DFT results

rubidium hexafluoroarsenate (space group #148)
functional: r2SCAN+rVV10
E<sub>f</sub>: -2.69 eV atom⁻¹

AlSnO<sub>3</sub> (space group #162)
functional: r²SCAN
E<sub>f</sub>: -2.37 eV atom⁻¹